Simulation summary

InGaZnO4 (amorphous, low density, 5.24 g/cm³), Zn atom (neighbours O at 1.85, 1.92, 2.02 and 2.19 Å; nearest metal Zn at 2.76 Å; 2.3 Å from the defect) at an O vacancy (charge +2; the missing O was bonded to 2 In and 2 Zn; nearest metals In at 2.0 Å, Zn at 2.2 Å, Zn at 2.3 Å, Ga at 3.4 Å and Ga at 3.8 Å); r²SCAN (remark: not checked against measurements; a learned potential made the glass; includes a lasting rearrangement of the glass; without the cell's charged background, about 0.2 eV higher per unit of positive charge; with the core hole its sign may differ); initial-state Zn 1s core-level binding energy shift relative to the Zn average in the defect-free film: 0.91 eV; ΔEB(Zn 1s, initial state) with respect to the same site in the defect-free cell: 0.76 eV